DFT results

pristine (100) surface of TiN, reaction RuO4 → RuO3* + O* at a full inhibitor layer of thiophene (bound by thiophene → C4H3S* + ½ H2; 3.9 per nm²), less one molecule per cell,, 1.78 nm² surface unit cell, gas-phase pressure of 10 Pa; transition-state theory on rev-vdW-DF2//r2SCAN+rVV10 (remark: not checked against measurements; an unconfirmed saddle; its electronic state is in doubt; other bonds change too; with estimated vibrations); lg(r_net / s⁻¹) per site, competing pathways excluded, T = 150 °C: 4.3; lg(r_net / s⁻¹) per site, competing pathways excluded, T = 250 °C: 4.3; lg(r_net / s⁻¹) per site, competing pathways excluded, T = 350 °C: 4.2
single Pb atom on unsupported graphene with a six-carbon hole (one ring) functionalized with H, one per rim atom on all 6 rim atoms, at the transition state for crossing the sheet; r2SCAN+rVV10; atom-to-midplane distance of the sheet: 0.01 angstrom; Pb Bader charge: 0.63 e; local magnetic moment on the Pb atom from Hirshfeld partitioning: 0.00 Bohr magnetons; total magnetic moment: 0 Bohr magnetons; d_min(Pb–H): 2.17 angstrom; d_min(Pb–C): 2.40 angstrom
ordered Hf0.5Zr0.5O2 (space group Pc, #7), Si at the Hf position, polar orthorhombic phase, alternating Hf/Zr (001) layers, charge state +1, S = 1/2, approximately C1 symmetry; HSE06; total spin population on the Hf atoms: -0.02 electrons; total spin population on the O atoms: 1.03 electrons; total spin population on the Si atoms: 0.00 electrons; total spin population on the Zr atoms: -0.01 electrons
amorphous InGaZnO4, O atom (bonded to 2 In and 2 Zn; 2.07 Å from the defect) at interstitial H (charge -1; as a hydroxyl; nearest metals Ga at 2.4 Å, Ga at 2.6 Å, Zn at 2.9 Å, In at 2.9 Å and Zn at 3.0 Å); r2SCAN (remark: such values missed their lab check; a learned potential made the glass; it may ionize in a larger cell; metals trap two of the electrons, and in HSE06 such forms are almost never as stable as charge +1; includes a lasting rearrangement of the glass); ¹⁷O quadrupolar coupling constant C_Q: 2.21 MHz; asymmetry ηQ of the quadrupole coupling tensor: 0.52
2H-MoTe2, Si at the Mo position; r2SCAN+rVV10 with HSE06 band edges (remark: not converged with the cell's size; a charge may not be stable); (2+/+) double donor level above the valence band: 0.13 eV; (2+/+) double donor level below the conduction band: 1.06 eV
pristine Mo(110), C atom (in C4H4S; bonded to H, C and S, and to Mo of the surface) of reacted thiophene (rearranged), coverage 0.89 × 10¹⁴ cm⁻²; RPBE ΔSCF on r2SCAN+rVV10 geometries (remark: its lab check passed, but had no case like this; other products may be lower); C 1s core-level binding energy (CLBE, Fermi-level reference, aligned to one measured peak): 284.02 eV
phosphosilicate glass (P/Si molar ratio 0.125, simulated as Si32P4O74), reaction Si-O + HCl → Si-Cl + H-O of one molecule with one Si-O bond, attack at the Si of one SiO4 unit, 1.63 Å bond taken as typical, leaving O shared by 2 Si with a bridging angle of 156°; rev-vdW-DF2 on r2SCAN+rVV10 geometries (remark: not checked against measurements; the glass is a bond-switching model); initial-state energy (molecule next to the bond) referenced to the free gas and the bare glass: -0.44 eV
fcc Cu, substitutional Nb; RPBE (remark: the same calculation in PBEsol missed its lab check); relaxation volume: 7.7 Å3; slope of the defect formation energy versus biaxial strain in the (111) plane (tensile positive): -78 meV/%; ∂E_form/∂ε for [100] uniaxial loading with free lateral relaxation, tensile strain positive: -11 meV/%
Ag(111)-supported Au2 cluster, unreacted adsorbed state; r2SCAN+rVV10 (remark: this method missed its lab check); energy of the heaped or upright form less the flat-lying form: 1.38 eV
isolated neutral Rb–Pt diatomic system, lowest electronic state obtained, classical binary collision, repulsive part of the potential only, energy in the centre-of-mass frame; scalar-relativistic PBE0 (remark: not checked against measurements); σm at 100 eV: 4.99 Å²; σm at 300 eV: 3.30 Å²; σm at 1000 eV: 1.91 Å²; σm at 3000 eV: 1.05 Å²
MoP (space group P-6m2, #187), Ru solute, element-rich limits at μi = μi(pure element) or where a vacancy formation energy reaches zero, other compounds neglected; r2SCAN (remark: this method missed its lab check; this route is in doubt); equilibrium activation energy Q for diffusion via Mo vacancies in the Mo-rich limit, measured from its lowest-energy site: 6.02 eV; activation energy for P-vacancy-mediated diffusion at equilibrium under Mo-rich conditions, referenced to the most stable site: 5.16 eV; activation energy for Mo-vacancy-mediated diffusion at equilibrium under P-rich conditions, referenced to the most stable site: 4.60 eV; equilibrium activation energy Q for diffusion via P vacancies in the P-rich limit, measured from its lowest-energy site: 9.39 eV
gadolinium-doped ZrO2, monoclinic P21/c polymorph, 6.25% cation-site substitution, 1.56% of O sites vacant as compensation, in-plane lattice fixed to the polar phase's (111) plane at +3% biaxial strain, most stable orientation of this phase, one Zr30Gd2O63 special quasirandom structure; PBEsol (remark: not checked against measurements); pseudocubic short-axis length: 5.023 angstrom; pseudocubic lattice parameter bpc, with apc ≤ bpc ≤ cpc: 5.172 angstrom; longest pseudocubic lattice constant: 5.364 angstrom
gas-phase dissociative ionization e⁻ + GeMe3(acac) → GeMe2(acac) + CH3⁺ + 2 e⁻, acac: acetylacetonato; PBE0-D3(BJ)//ωB97X-D3(BJ) (remark: not checked against measurements); thermodynamic threshold energy at 0 K: 12.31 eV
bilayer of PtSSe (S-Pt-Se from the bottom) on H-MoTe2 in AbA CbA stacking, stacking order: bottom → top, anions: uppercase, in-plane lattices: strained to match; optB86b-vdW (remark: not checked against measurements; sensitive to the choice of valence shells); total energy relative to the AbA BaC configuration: 0.33 meV per unit cell; vertical distance between the nearest atomic planes of adjacent layers: 2.987 angstrom
gaseous SiI3N(C(CH3)(NCH(CH3)2))(CH(CH3)2); PBE0-D3(BJ); molecular dipole: 7.47 D; orbital energy of the HOMO, ε_HOMO: -6.51 eV; calculated ΔE_HOMO-LUMO: 5.00 eV; zero-point energy, E_ZPE: 655.7 kJ/mol; absolute entropy at 298 K and standard pressure: 620 J/(mol K)
amorphous Ru72B28 with one Ru atom replaced by Ir, mean of the per-site values; PBEsol on r2SCAN geometries (remark: the same calculation in r2SCAN missed its lab check; a learned potential made the glass; sites were chosen for an easy hop of the host's atom); Q − Q_self for the vacancy hop, with Ru as the self-diffusing atom (barrier difference less binding): -0.08 eV
first transition state in the aqueous cleavage of the Si-O bond of SiF2-O in the ring SiF2O(SiH2O)2 (a cluster model of strained SiO2) by water (helped by H3PO4), 3 further explicit waters, etchant at 1 mol/L, associative path; at this point: Si-O forms; ωB97M-V/SMD//B3LYP-D4; Wiberg index of the scissile Si–O bond to the leaving group: 0.70; intrinsic atomic orbital (IAO) charge on the Si center: 2.00 e; charge of the departing O atom in the intrinsic atomic orbital basis: -1.01 e; Wiberg bond index (WBI) for the incipient Si–O bond: 0.25
C4H4O4 in aqueous solution, singlet, protonated at carboxyl O ×2; ligand, in any protonation state: maleate; B3LYP-D4/C-PCM with no outer waters; harmonic wavenumber of the highest-frequency mode: 3696 cm^-1
N solute at the (11-21)[1-100] symmetrical tilt grain boundary in hcp Ru, most favorable interstitial site, 1 solute per 0.84 nm² of boundary; r2SCAN (remark: this method missed its lab check); segregation energy with respect to the interstitial solute in bulk Ru (negative if bound): -0.55 eV
first transition state in the aqueous cleavage of the Ge-N bond of Ge(OH)3-NHGeH3 (a cluster model of germanium oxynitride) by OH⁻, 3 further explicit waters, etchant at 1 mol/L, associative path; at this point: Ge-O forms and H transfer; B3LYP-D4/C-PCM; distance between the central Ge and the leaving N: 1.849 angstrom; modulus of the imaginary frequency ωi: 223 cm^-1; bond-forming Ge–O distance: 2.238 angstrom; forming bond–leaving group bond angle: 87 degrees
monoclinic (P21/c) ZrO2 with Mg on 3.12% of the cation sites and compensating vacancies on 1.56% of the O sites, clamped to the polar phase's (111) plane at +3% biaxial strain, in its own lowest orientation, one quasi-random Zr31MgO63 cell; PBEsol (remark: not checked against measurements); orientationally averaged static dielectric constant, clamped cell: 21.9; static permittivity normal to the film at fixed strain, with its long axis at about 55° to the film's normal, its twofold axis at about 55° to the film's normal and the normal within its obtuse angle: 21.6; direction-averaged optical permittivity: 5.35; smallest principal value of εr^S (static): 18.0; intermediate principal static κ at fixed strain: 22.8; greatest principal value of the static relative permittivity tensor at zero strain change: 24.8
gaseous (CH3)3CNCNC(CH3)3; ωB97M-V//ωB97X-D3(BJ) (remark: not checked against measurements; the ion is at best metastable); adiabatic EA with the anion optimized to a complex of weakly interacting fragments: -0.29 eV
an isolated pair of neutral C and Nb atoms, lowest electronic state found, classical scattering by the repulsive part of the potential, by centre-of-mass energy; scalar-relativistic MP2 (remark: not checked against measurements); σm at 100 eV: 2.42 Å²; σm at 300 eV: 1.45 Å²; σm at 1000 eV: 0.674 Å²; σm at 3000 eV: 0.294 Å²
NbC (space group Fm-3m, #225), Co diffusion via vacancies, on the Nb sublattice, in a pair with one Nb vacancy; RPBE on r2SCAN geometries; magnetic moment of Co at the transition state: 0.75 Bohr magnetons